Q: What does r²SCAN+D3(BJ) give for a 2D slab of Sn<sub>3</sub>S<sub>2</sub>Se<sub>4</sub> (#12) (1 layer)?
A: The cleavage energy is 0.28 J m⁻².

Task: estimate the r²SCAN+D3(BJ) result for a nanosheet of Li2UBr6 (#163) (2 layers) (remark: not the ground state; doubtful: the reference from which the result counts may be unsound).
Answer: cleavage energy 0.13 J m⁻²